Relaxed structures from a DFT study of an N vacancy near the interface of Si3N4 on GaN(1-100)

They can include metastable forms and reference structures, such as a clean host or a free molecule. Learned potentials proposed many of the starting structures, and made any amorphous part.

A periodic cell (Ga80H18N149Si50, charge -1), relaxed in HSE06:
297
Lattice="12.7344 0 0 0 10.3688 0 -0.7444 -0.0573 24.4299" pbc="T T T"
H 7.666 9.929 0.012
Ga 4.638 2.421 0.462
Ga 10.904 2.484 0.46
Ga 7.714 2.623 0.535
N 4.533 4.47 0.555
N 1.398 9.622 0.628
N 10.819 9.768 0.62
Ga 1.443 2.533 0.652
N 10.816 4.495 0.735
N 1.283 4.59 0.681
N 7.697 4.645 0.771
Ga 1.27 7.698 0.892
Ga 10.82 7.776 0.88
N 4.696 9.686 0.889
Ga 4.524 7.748 0.952
Ga 7.694 7.749 0.998
N 7.739 9.685 0.999
Ga 12.51 -0.003 1.49
N 9.323 1.986 1.538
N 12.504 1.951 1.527
N 3.054 1.939 1.618
N 6.191 2 1.626
Ga 2.938 5.142 1.577
Ga 2.994 10.348 1.646
Ga 9.342 0.048 1.71
Ga 6.081 5.146 1.702
Ga 12.429 5.173 1.664
Ga 6.183 0.067 1.811
Ga 9.289 5.176 1.753
N 2.887 7.091 1.774
N 12.392 7.134 1.82
N 6.084 7.082 1.861
N 9.291 7.121 1.875
Ga 9.33 2.582 3.437
Ga 12.499 2.565 3.411
N 12.505 9.744 3.406
Ga 2.998 2.575 3.453
Ga 6.149 2.59 3.48
N 2.953 4.528 3.451
N 6.112 4.529 3.532
N 12.479 4.519 3.495
N 2.956 9.714 3.487
N 9.346 9.745 3.539
N 9.304 4.523 3.559
Ga 2.918 7.75 3.577
Ga 6.112 7.768 3.636
Ga 9.309 7.782 3.644
Ga 12.463 7.781 3.596
N 6.148 9.73 3.606
Ga 1.352 -0.003 4.376
Ga 10.949 0.002 4.414
N 4.563 1.946 4.43
N 1.37 1.951 4.367
N 7.75 1.956 4.412
N 10.924 1.951 4.389
Ga 1.353 5.158 4.399
Ga 4.517 5.171 4.439
Ga 4.531 -0.005 4.451
Ga 7.754 0.006 4.466
Ga 7.709 5.174 4.464
Ga 10.907 5.165 4.46
N 1.329 7.117 4.482
N 4.505 7.124 4.508
N 7.709 7.126 4.529
N 10.897 7.122 4.532
Ga 1.371 2.575 6.231
N 1.362 9.718 6.227
Ga 4.558 2.586 6.272
Ga 7.743 2.584 6.269
Ga 10.927 2.572 6.254
N 1.369 4.528 6.254
N 4.542 4.537 6.282
N 7.718 4.532 6.296
N 10.909 4.522 6.296
Ga 1.35 7.757 6.302
Ga 4.53 7.767 6.327
Ga 7.716 7.766 6.343
Ga 10.902 7.757 6.341
N 4.534 9.723 6.279
N 7.747 9.722 6.283
N 10.943 9.717 6.258
Ga 2.938 -0.008 7.179
Ga 6.143 0 7.166
Ga 9.347 -0.015 7.172
N -0.208 1.933 7.188
N 2.958 1.948 7.187
N 9.339 1.939 7.193
N 6.15 1.956 7.21
Ga 12.513 5.15 7.2
Ga 2.953 5.168 7.206
Ga 6.132 5.173 7.226
Ga 9.309 5.156 7.226
N 2.937 7.122 7.225
N 6.121 7.129 7.247
N 9.303 7.111 7.246
N 12.501 7.106 7.224
Ga -0.204 10.347 7.188
Ga -0.195 2.545 9.05
Ga 2.977 2.592 9.034
N -0.213 4.497 9.036
Ga -0.245 7.734 9.049
Ga 2.948 7.764 9.05
N -0.185 9.692 9.024
N 2.958 9.721 9.01
N 6.151 9.735 8.976
N 9.342 9.692 8.981
Ga 6.161 2.603 9.068
Ga 9.343 2.563 9.05
N 2.979 4.541 9.051
N 6.144 4.546 9.064
N 9.293 4.511 9.065
Ga 9.284 7.736 9.079
Ga 6.131 7.778 9.08
Ga 4.566 0.04 9.873
Ga 7.754 -0.009 9.877
N 1.349 7.1 9.949
N 10.889 7.056 9.941
Ga 10.932 10.299 9.908
N 1.415 1.915 9.989
N 10.945 1.886 9.968
N 4.552 1.999 10.004
N 7.76 1.955 9.997
Ga 1.376 5.139 9.967
Ga 10.908 5.102 9.957
Ga 4.572 5.183 10.015
Ga 7.711 5.162 10.048
N 4.531 7.137 9.983
N 7.695 7.115 10.039
Ga 1.396 10.329 9.993
N 7.762 9.69 11.64
N 4.622 9.784 11.642
N 10.947 9.591 11.682
Ga 1.465 2.525 11.837
Ga 10.978 2.463 11.83
N 10.9 4.407 11.76
N 1.41 4.471 11.785
Ga 10.835 7.648 11.767
Ga 1.305 7.734 11.759
Ga 4.492 7.828 11.791
N 1.442 9.691 11.85
Ga 7.802 2.6 11.866
Ga 4.571 2.672 11.873
N 4.609 4.619 11.874
N 7.666 4.553 11.908
Ga 7.659 7.767 11.902
Ga 6.231 0.047 12.558
N -0.297 6.971 12.631
Ga 9.363 10.148 12.622
N -0.091 1.841 12.738
N 6.178 1.97 12.651
Ga -0.23 4.966 12.713
N 2.863 7.097 12.705
Ga -0.224 10.241 12.736
N 9.388 1.736 12.786
Ga 9.332 4.963 12.808
Ga 2.949 5.161 12.775
N 9.277 6.952 12.773
Ga 3.145 10.329 12.77
N 6.011 7.376 12.929
N 3.043 1.923 12.967
Ga 6.116 5.304 13.036
H 6.171 2.157 13.654
N 3.864 9.155 14.134
H 11.983 9.838 14.121
Si 2.692 7.972 14.237
N 8.98 9.215 14.214
N -0.293 4.024 14.336
Si -0.284 7.434 14.3
Si -0.087 2.365 14.449
N 9.314 3.861 14.38
N 3.179 4.329 14.417
Si 5.476 8.546 14.367
N 6.39 9.964 14.38
Si 9.6 2.18 14.509
Si 9.289 7.553 14.457
Si 2.926 2.647 14.647
N 1.084 8.445 14.622
N 6.003 5.005 14.949
N 10.897 7.52 14.97
N 11.186 1.751 15.101
Si 7.895 10.058 15.205
N 1.419 2.103 15.367
N 0.311 6.276 15.383
Si 4.497 4.4 15.526
N 8.434 6.311 15.472
H 11.189 0.845 15.552
N 8.594 1.258 15.638
N 2.902 7.127 15.69
N 4.279 2.632 15.802
Si -0.331 4.815 15.832
N 5.601 7.564 15.759
Si 9.187 4.675 15.851
H 10.955 7.232 15.939
Si 6.767 6.26 16.02
Si 1.296 7.416 16.093
N 10.808 4.881 16.487
N 7.727 9.057 16.557
Si 4.221 7.085 16.702
H 6.773 8.725 16.656
N 2.248 0.064 16.882
N 8.273 3.616 16.935
H 1.688 4.775 16.966
N 4.295 5.343 16.993
Si 1.64 1.71 17.113
N 0.74 4.464 17.15
Si 8.631 1.91 17.303
Si 4.44 2.219 17.476
N 0.796 7.978 17.567
H 9.908 9.743 17.693
H 8.138 4.141 17.798
Si 1.054 9.681 17.839
N 6.651 6.205 17.86
N 12.062 9.924 17.893
N 4.789 0.579 18.049
Si 8.516 9.443 17.999
N 2.848 2.484 18.12
Si 10.883 5.327 18.112
N 3.858 8.074 18.08
Si 3.445 9.816 18.101
N 0.263 1.981 18.221
N 7.736 0.665 18.335
N 10.121 2.088 18.255
N 5.626 3.252 18.251
Si 5.417 5.052 18.265
N 10.888 7.026 18.304
Si 12.072 8.199 18.453
Si 11.525 1.032 18.645
Si 0.47 3.695 18.654
H 2.387 6.151 18.904
N 9.418 5.056 19.034
N 8.42 8.015 18.969
Si 6.205 0.269 19.07
N 11.706 4.252 19.154
N 2.091 9.822 19.222
Si 6.805 7.449 19.31
Si 9.527 6.797 19.4
Si 3.471 6.977 19.435
N 6.034 8.987 19.442
Si 10.189 3.435 19.486
N 4.864 5.899 19.709
Si 2.759 2.843 19.849
Si 5.754 2.779 19.944
N 1.601 4.137 19.909
N -0.153 8.384 20.06
H 5.333 8.929 20.175
N 11.093 0.499 20.304
N 4.253 3.274 20.486
Si 1.488 8.916 20.513
N 6.001 1.173 20.559
N 6.65 3.97 20.73
N 2.838 7.842 20.814
H -0.456 3.379 20.911
N 2.135 1.75 20.995
N 9.978 6.909 21.01
Si 4.973 4.749 21.131
N 6.892 7.224 21.055
Si 11.877 9.542 21.137
H 8.545 2.445 21.198
H 10.709 6.232 21.235
H 7.099 6.274 21.332
H 2.848 1.164 21.408
Si 10.69 1.865 21.363
N -0.528 2.58 21.529
Si 1.851 4.947 21.451
N 3.453 5.257 21.834
N 0.692 9.766 21.805
Si 7.628 3.274 21.978
Si 1.029 2.299 22.163
N 1.192 6.34 22.329
Si 5.783 1.008 22.356
H 11.582 3.907 22.435
Si 9.755 7.874 22.367
Si 2.633 7.408 22.49
Si 6.917 8.287 22.461
N 10.94 9.121 22.479
N 8.485 9.081 22.626
N 1.314 3.897 22.679
N 5.687 9.584 22.713
N 5.587 4.862 22.82
N 8.406 4.587 22.872
N 11.461 4.837 22.86
N 10.112 1.44 23.035
N 6.897 2.119 23.087
N 2.644 9.128 23.142
N 4.299 1.222 23.32
Si 9.802 10.126 23.284
Si 0.362 5.161 23.392
Si 4.067 5.292 23.443
Si 1.195 10.059 23.386
Si 9.935 5.166 23.548
N 1.022 1.37 23.574
Si 6.997 5.378 23.598
Si 4.122 9.892 23.562
N 9.885 6.84 23.696
N 3.717 6.913 23.715
N 6.91 7.073 23.69
H 0.061 6.863 24.033

A periodic cell (Ga80H18N149Si50, charge -1), relaxed in HSE06:
297
Lattice="12.7344 0 0 0 10.3688 0 -0.7444 -0.0573 24.4299" pbc="T T T"
H 7.681 9.929 0.021
Ga 10.922 2.481 0.445
Ga 4.646 2.418 0.459
Ga 7.727 2.621 0.533
N 4.548 4.466 0.539
Ga 1.466 2.51 0.639
N 1.418 9.637 0.635
N 10.832 9.773 0.634
N 10.863 4.498 0.684
N 1.287 4.582 0.651
N 7.719 4.646 0.762
Ga 1.295 7.71 0.878
Ga 10.826 7.781 0.867
N 4.707 9.686 0.89
Ga 4.533 7.748 0.956
Ga 7.706 7.751 1.016
N 7.752 9.689 1.009
Ga 12.525 -0.002 1.494
N 9.339 1.994 1.535
N 12.523 1.953 1.518
N 3.071 1.943 1.625
N 6.203 2.002 1.624
Ga 2.952 5.143 1.565
Ga 9.355 0.055 1.718
Ga 6.098 5.146 1.696
Ga 9.319 5.177 1.731
Ga 12.449 5.183 1.651
Ga 3.007 10.353 1.65
Ga 6.192 0.068 1.813
N 2.9 7.089 1.78
N 12.406 7.138 1.797
N 6.092 7.08 1.867
N 9.309 7.118 1.877
Ga 9.341 2.583 3.433
Ga 12.512 2.566 3.403
N 2.961 4.529 3.439
N 12.515 9.743 3.405
Ga 3.008 2.576 3.455
Ga 6.159 2.589 3.478
N 6.122 4.529 3.525
N 9.322 4.525 3.539
N 12.491 4.522 3.477
N 2.965 9.714 3.489
N 9.355 9.746 3.543
Ga 2.928 7.75 3.579
Ga 6.12 7.768 3.64
Ga 9.322 7.782 3.645
Ga 12.473 7.781 3.581
N 6.156 9.73 3.608
Ga 1.361 -0.004 4.376
Ga 10.96 0.002 4.414
N 4.573 1.947 4.43
N 1.378 1.951 4.365
N 7.761 1.957 4.409
N 10.937 1.952 4.383
Ga 1.363 5.159 4.393
Ga 4.526 5.171 4.433
Ga 4.539 -0.005 4.453
Ga 7.762 0.007 4.467
Ga 7.722 5.174 4.453
Ga 10.92 5.166 4.452
N 1.335 7.117 4.476
N 4.513 7.123 4.51
N 7.72 7.126 4.526
N 10.911 7.121 4.526
Ga 1.375 2.573 6.23
Ga 10.934 2.571 6.25
N 1.373 4.527 6.247
N 1.366 9.717 6.226
Ga 4.564 2.585 6.271
Ga 7.749 2.583 6.266
N 4.546 4.536 6.276
N 7.725 4.532 6.286
N 10.915 4.521 6.287
Ga 1.353 7.756 6.298
Ga 4.534 7.766 6.329
Ga 7.723 7.764 6.341
Ga 10.91 7.756 6.337
N 4.538 9.722 6.28
N 7.751 9.721 6.283
N 10.949 9.716 6.256
Ga 2.941 -0.01 7.178
Ga 6.147 -0.002 7.166
Ga 9.352 -0.017 7.171
N -0.204 1.932 7.186
N 2.962 1.946 7.185
N 9.345 1.938 7.19
N 6.156 1.955 7.208
Ga -0.218 5.148 7.197
Ga 2.956 5.166 7.202
Ga 6.137 5.172 7.22
Ga 9.315 5.155 7.221
N 2.939 7.121 7.222
N 6.127 7.127 7.244
N 9.31 7.109 7.242
N 12.506 7.104 7.221
Ga -0.2 10.346 7.188
Ga -0.196 2.542 9.05
Ga 2.975 2.59 9.033
Ga 9.344 2.561 9.049
N -0.215 4.495 9.032
N 2.976 4.539 9.046
Ga -0.245 7.732 9.047
Ga 2.946 7.762 9.048
N -0.186 9.69 9.022
N 2.956 9.719 9.009
N 6.151 9.732 8.974
N 9.342 9.69 8.979
Ga 6.162 2.6 9.066
N 6.144 4.544 9.058
N 9.294 4.509 9.059
Ga 9.286 7.733 9.076
Ga 6.131 7.776 9.077
Ga 4.565 0.036 9.871
Ga 7.754 -0.011 9.874
N 1.348 7.097 9.948
N 10.89 7.053 9.938
Ga 10.931 10.297 9.909
N 1.413 1.912 9.988
N 10.944 1.884 9.969
N 4.552 1.996 10
N 7.761 1.952 9.995
Ga 1.373 5.136 9.966
Ga 10.907 5.099 9.957
Ga 4.569 5.18 10.009
Ga 7.711 5.159 10.044
N 4.53 7.134 9.979
N 7.695 7.112 10.033
Ga 1.394 10.326 9.993
N 7.757 9.687 11.636
N 4.616 9.78 11.64
N 10.944 9.588 11.682
Ga 1.457 2.522 11.836
Ga 10.97 2.459 11.833
N 10.893 4.403 11.76
N 1.4 4.467 11.784
Ga 10.832 7.645 11.765
Ga 1.298 7.73 11.759
Ga 4.486 7.824 11.787
N 1.435 9.687 11.85
Ga 7.799 2.595 11.867
Ga 4.564 2.667 11.869
N 7.66 4.548 11.903
N 4.599 4.614 11.866
Ga 7.654 7.764 11.896
Ga 6.226 0.043 12.555
N 6.172 1.967 12.647
N -0.302 6.964 12.632
Ga 9.357 10.143 12.621
N -0.099 1.843 12.741
Ga -0.239 4.96 12.719
N 2.857 7.093 12.705
Ga -0.229 10.241 12.74
N 9.381 1.73 12.791
Ga 9.324 4.959 12.811
Ga 2.941 5.157 12.771
N 9.273 6.949 12.762
Ga 3.138 10.323 12.766
N 6.005 7.372 12.92
N 3.034 1.917 12.962
Ga 6.105 5.298 13.024
H 6.163 2.153 13.651
N 3.852 9.151 14.132
H 11.977 9.844 14.126
Si 2.68 7.968 14.238
N 8.968 9.211 14.209
N -0.314 4.026 14.347
Si -0.294 7.424 14.302
N 9.305 3.852 14.381
N 3.163 4.322 14.412
Si 9.279 7.548 14.447
Si 5.466 8.543 14.36
N 6.381 9.961 14.377
Si 9.592 2.171 14.519
Si -0.098 2.368 14.453
Si 2.915 2.639 14.641
N 1.07 8.439 14.624
N 5.985 4.991 14.931
N 10.886 7.517 14.964
N 11.179 1.748 15.11
Si 7.886 10.054 15.207
N 1.407 2.106 15.367
N 0.297 6.271 15.395
N 8.422 6.3 15.441
Si 4.482 4.39 15.517
H 11.185 0.842 15.56
N 8.592 1.248 15.656
N 2.885 7.123 15.691
N 5.586 7.547 15.741
N 4.276 2.619 15.786
Si 9.174 4.667 15.85
Si -0.349 4.812 15.851
H 10.939 7.224 15.932
Si 6.759 6.243 15.989
Si 1.28 7.414 16.099
N 10.785 4.893 16.499
H 6.77 8.683 16.633
N 7.714 9.05 16.55
Si 4.212 7.071 16.69
N 2.223 0.072 16.879
N 8.275 3.605 16.943
H 1.664 4.758 16.989
N 4.265 5.325 16.994
Si 1.623 1.726 17.117
N 0.715 4.454 17.172
Si 8.626 1.9 17.33
Si 4.442 2.203 17.457
N 0.768 7.981 17.572
H 8.156 4.138 17.806
N 6.655 6.163 17.788
Si 1.032 9.686 17.835
H 9.874 9.692 17.773
N 12.042 9.937 17.913
N 4.778 0.564 18.043
Si 8.467 9.404 18.017
N 2.856 2.485 18.101
Si 10.841 5.345 18.124
N 3.844 8.077 18.059
Si 3.425 9.819 18.089
N 0.254 1.992 18.241
N 5.634 3.235 18.23
Si 5.439 5.034 18.218
N 10.107 2.095 18.305
N 10.845 7.049 18.312
N 7.711 0.639 18.355
Si 12.041 8.213 18.457
Si 11.521 1.049 18.674
Si 0.432 3.704 18.695
N 8.312 7.964 18.949
H 2.518 6.068 18.952
Si 6.177 0.242 19.089
N 9.38 5.068 19.064
N 11.681 4.299 19.175
N 2.074 9.819 19.213
Si 9.469 6.813 19.402
Si 3.519 7.014 19.435
Si 6.693 7.373 19.354
Si 10.195 3.46 19.543
N 5.98 8.964 19.504
N 5.023 6.02 19.695
Si 2.77 2.864 19.815
Si 5.751 2.788 19.931
N 1.614 4.15 19.892
N -0.173 8.382 20.078
N 11.118 0.527 20.339
H 5.306 8.951 20.266
N 4.258 3.363 20.431
Si 1.486 8.921 20.512
N 5.957 1.183 20.561
N 6.662 3.97 20.72
N 2.846 7.86 20.803
H 11.109 7.044 20.868
N 2.192 1.746 20.964
N 10.09 7.045 20.959
Si 5.025 4.789 21.117
N 6.988 7.223 21.105
H 8.532 2.423 21.183
Si 11.882 9.569 21.161
H 2.92 1.175 21.37
Si 10.736 1.894 21.398
Si 1.891 4.938 21.423
H 7.1 6.266 21.405
N -0.472 2.572 21.512
H -0.658 3.536 21.758
N 3.489 5.331 21.791
N 0.706 9.769 21.809
H 11.476 5.4 21.898
Si 7.64 3.27 21.967
Si 1.078 2.278 22.132
N 1.2 6.317 22.299
Si 5.786 1.012 22.361
Si 9.741 7.909 22.364
Si 2.654 7.387 22.473
Si 6.935 8.3 22.49
N 10.953 9.135 22.508
N 8.488 9.12 22.649
N 1.393 3.878 22.664
N 5.696 9.588 22.719
N 8.418 4.599 22.847
N 5.605 4.875 22.811
N 11.499 4.935 22.803
N 10.11 1.458 23.06
N 6.899 2.129 23.084
N 2.662 9.112 23.138
N 4.306 1.222 23.322
Si 9.812 10.145 23.305
Si 0.42 5.117 23.377
Si 4.081 5.296 23.429
Si 1.226 10.056 23.389
Si 9.945 5.187 23.519
N 1.109 1.368 23.566
Si 7.015 5.389 23.597
Si 4.13 9.89 23.563
N 3.712 6.903 23.724
N 9.81 6.856 23.682
N 6.899 7.082 23.712
H 0.159 6.926 23.992

A periodic cell (Ga80H18N150Si50), relaxed in r2SCAN:
298
Lattice="12.7344 0 0 0 10.3688 0 -0.7444 -0.0573 24.4299" pbc="T T T"
Ga 4.683 2.42 0.453
Ga 10.942 2.439 0.53
Ga 7.786 2.587 0.456
N 4.554 4.466 0.533
N 1.422 9.604 0.619
Ga 1.465 2.526 0.663
N 1.29 4.571 0.701
N 7.689 4.603 0.704
N 10.842 9.686 0.695
N 10.826 4.455 0.758
Ga 1.274 7.685 0.915
Ga 4.551 7.749 0.937
Ga 10.834 7.723 0.936
N 4.734 9.688 0.86
Ga 7.711 7.712 0.965
N 7.768 9.651 0.982
N 9.339 1.947 1.544
Ga 12.539 10.332 1.522
N 3.094 1.929 1.602
N 12.543 1.918 1.559
N 6.252 1.989 1.581
Ga 2.949 5.132 1.581
Ga 3.029 10.338 1.641
Ga 9.355 0.01 1.739
Ga 6.101 5.125 1.69
Ga 9.275 5.134 1.745
Ga 12.441 5.141 1.7
Ga 6.22 0.053 1.798
N 2.91 7.083 1.757
N 6.102 7.061 1.841
N 9.279 7.073 1.881
N 12.413 7.099 1.853
Ga 12.521 2.541 3.438
Ga 3.023 2.56 3.448
Ga 9.339 2.556 3.446
N 2.968 4.513 3.445
N 12.526 9.718 3.424
Ga 6.181 2.571 3.457
N 6.126 4.509 3.514
N 12.49 4.491 3.518
N 2.976 9.699 3.475
N 9.304 4.495 3.553
Ga 2.936 7.736 3.572
Ga 6.128 7.751 3.622
Ga 9.31 7.752 3.65
Ga 12.477 7.761 3.623
N 6.167 9.713 3.59
N 9.355 9.713 3.555
N 1.399 1.933 4.369
N 4.592 1.931 4.411
N 7.761 1.933 4.412
N 10.936 1.927 4.393
Ga 1.37 5.141 4.407
Ga 4.533 5.156 4.433
Ga 1.376 10.349 4.381
Ga 10.962 10.347 4.425
Ga 4.551 10.35 4.443
Ga 10.909 5.143 4.464
Ga 7.715 5.155 4.465
N 1.351 7.099 4.484
N 4.522 7.109 4.496
N 7.711 7.105 4.53
N 10.9 7.098 4.535
Ga 7.763 10.354 4.473
Ga 1.387 2.562 6.234
N 1.375 9.703 6.227
Ga 4.573 2.573 6.261
Ga 7.75 2.569 6.269
Ga 10.935 2.556 6.258
N 1.38 4.514 6.255
N 4.552 4.524 6.272
N 7.722 4.516 6.293
N 10.911 4.505 6.297
Ga 1.363 7.744 6.304
Ga 10.906 7.742 6.345
Ga 4.54 7.756 6.319
Ga 7.72 7.752 6.343
N 4.544 9.711 6.27
N 7.752 9.705 6.285
N 10.952 9.699 6.263
Ga 6.149 -0.011 7.164
N -0.197 1.92 7.185
N 2.974 1.937 7.183
N 6.157 1.944 7.208
N 9.346 1.925 7.193
Ga -0.215 5.138 7.195
Ga 9.312 5.144 7.225
Ga 2.964 5.158 7.203
Ga 6.137 5.163 7.222
N 2.95 7.111 7.221
N 6.125 7.117 7.244
N 9.306 7.097 7.246
N 12.509 7.093 7.219
Ga -0.193 10.335 7.187
Ga 9.354 10.341 7.172
Ga 2.95 10.351 7.176
Ga -0.19 2.539 9.045
Ga 2.983 2.587 9.03
Ga 9.346 2.556 9.048
N -0.21 4.489 9.031
N 2.983 4.536 9.048
Ga -0.242 7.728 9.042
Ga 2.952 7.76 9.044
N -0.18 9.684 9.022
N 2.961 9.716 9.008
N 6.152 9.729 8.974
N 9.345 9.684 8.982
Ga 6.164 2.597 9.065
N 6.145 4.54 9.06
N 9.294 4.503 9.063
Ga 9.285 7.73 9.076
Ga 6.132 7.774 9.074
Ga 4.567 0.039 9.868
Ga 7.756 -0.012 9.87
Ga 10.91 5.098 9.948
N 10.891 7.05 9.936
N 1.352 7.096 9.942
Ga 10.937 10.293 9.904
N 1.42 1.912 9.987
N 7.762 1.95 9.995
N 10.95 1.879 9.964
N 4.555 1.997 10.005
Ga 1.378 5.137 9.959
Ga 4.574 5.181 10.01
Ga 7.711 5.16 10.04
N 4.534 7.133 9.979
N 7.694 7.111 10.036
Ga 1.398 10.327 9.99
N 7.758 9.692 11.637
N 4.617 9.788 11.64
Ga 1.297 7.74 11.746
N 10.95 9.589 11.682
Ga 1.461 2.53 11.83
Ga 10.98 2.463 11.82
N 10.899 4.405 11.754
N 1.405 4.474 11.78
Ga 10.832 7.649 11.758
Ga 4.49 7.831 11.779
Ga 7.801 2.604 11.858
Ga 4.567 2.679 11.87
N 4.604 4.626 11.874
N 7.661 4.556 11.902
Ga 7.651 7.769 11.892
N 1.434 9.696 11.851
Ga 6.228 0.059 12.545
N 6.176 1.98 12.649
N -0.302 6.969 12.629
Ga 9.363 10.151 12.612
N -0.092 1.853 12.745
Ga -0.234 4.968 12.706
N 2.857 7.111 12.702
Ga -0.228 10.249 12.746
Ga 3.14 -0.026 12.763
N 9.389 1.738 12.78
Ga 9.331 4.967 12.791
Ga 2.941 5.175 12.763
N 9.271 6.954 12.769
N 6.003 7.386 12.931
N 3.035 1.934 12.974
Ga 6.113 5.312 13.026
H 6.171 2.164 13.655
N 3.847 9.18 14.145
H 11.961 9.887 14.128
Si 2.674 7.996 14.225
N 8.976 9.226 14.21
N -0.308 4.045 14.343
Si -0.295 7.432 14.295
N 9.303 3.874 14.37
N 3.156 4.351 14.412
Si 9.281 7.564 14.446
Si 5.46 8.57 14.361
N 6.378 9.987 14.374
Si 9.597 2.192 14.496
Si -0.098 2.385 14.454
Si 2.911 2.666 14.646
N 1.061 8.463 14.611
N 5.99 5.029 14.951
N 10.885 7.524 14.966
N 11.177 1.778 15.121
Si 7.885 10.071 15.188
N 1.403 2.145 15.392
N 0.3 6.29 15.403
Si 4.477 4.427 15.509
N 8.418 6.329 15.482
H 11.18 0.863 15.557
N 8.591 1.267 15.627
N 2.882 7.157 15.684
N 4.272 2.658 15.8
Si 9.164 4.69 15.836
Si -0.357 4.832 15.839
N 5.586 7.591 15.763
H 10.943 7.274 15.947
Si 6.751 6.29 16.008
Si 1.279 7.447 16.087
N 10.778 4.881 16.491
N 7.712 9.069 16.545
Si 4.197 7.122 16.688
H 6.745 8.777 16.666
N 2.227 0.109 16.891
N 8.237 3.613 16.904
N 4.265 5.375 16.976
Si 1.618 1.756 17.137
H 1.59 4.864 17.099
N 0.646 4.508 17.225
Si 8.616 1.918 17.284
Si 4.431 2.244 17.463
N 0.792 8.017 17.563
H 9.911 9.791 17.608
H 7.971 4.152 17.719
Si 1.037 9.719 17.846
N 6.622 6.234 17.894
N 12.043 9.947 17.939
N 4.781 0.6 18.022
Si 8.534 9.485 17.956
N 2.851 2.521 18.138
Si 10.858 5.344 18.106
N 3.843 8.099 18.079
Si 3.428 9.844 18.096
Si 5.36 5.086 18.246
N 7.728 0.688 18.303
N 0.232 2.005 18.267
N 10.09 2.113 18.283
N 5.618 3.292 18.251
N 10.9 7.036 18.305
Si 12.081 8.211 18.466
Si 11.494 1.045 18.706
Si 0.373 3.707 18.717
H 2.322 6.202 18.862
Si 6.203 0.279 19.024
N 9.325 5.127 18.971
N 8.459 8.081 18.96
N 11.58 4.236 19.233
N 2.085 9.847 19.233
Si 6.858 7.508 19.273
Si 9.984 3.513 19.419
Si 9.538 6.848 19.391
Si 3.414 7.003 19.411
N 6.043 9.006 19.405
N 4.752 5.849 19.704
Si 5.791 2.773 19.915
Si 2.76 2.884 19.86
N 1.569 4.17 19.914
H 7.508 4.383 19.935
N -0.148 8.358 20.077
H 5.327 8.931 20.125
N 11.041 0.444 20.364
N 6.008 1.173 20.511
N 4.31 3.267 20.516
Si 1.482 8.93 20.517
N 6.966 3.828 20.598
N 2.822 7.837 20.814
N 9.465 2.834 20.942
N 2.118 1.809 21.005
H 12.077 3.361 20.968
N 9.974 6.882 21.011
N 6.88 7.216 21
Si 4.765 4.803 21.116
H 10.69 6.178 21.214
Si 11.87 9.495 21.169
H 7.011 6.258 21.289
H 2.787 1.154 21.388
N -0.628 2.524 21.537
Si 1.739 4.981 21.463
Si 10.627 1.7 21.557
N 0.69 9.779 21.807
Si 8.033 3.226 21.886
N 3.339 5.222 21.882
Si 0.959 2.317 22.152
Si 5.885 1.006 22.298
N 1.147 6.392 22.355
Si 9.781 7.821 22.392
Si 6.933 8.262 22.441
H 11.554 3.889 22.484
Si 2.616 7.448 22.504
N 10.98 9.049 22.539
N 8.511 9.028 22.641
N 1.208 3.917 22.662
N 5.571 4.846 22.689
N 5.736 9.582 22.669
N 7.121 2.095 22.91
N 8.443 4.601 22.862
N 11.444 4.837 22.864
N 2.683 9.18 23.11
N 10.146 1.316 23.197
N 4.427 1.254 23.305
Si 0.323 5.195 23.429
Si 4.065 5.291 23.437
Si 9.833 10.016 23.388
Si 1.209 10.075 23.384
Si 6.986 5.329 23.527
Si 4.18 9.919 23.534
N 1.017 1.385 23.564
Si 9.946 5.152 23.586
N 6.89 7.027 23.649
N 9.889 6.815 23.738
N 3.737 6.923 23.687
H 0.013 6.8 24.096
H 6.967 9.854 24.427
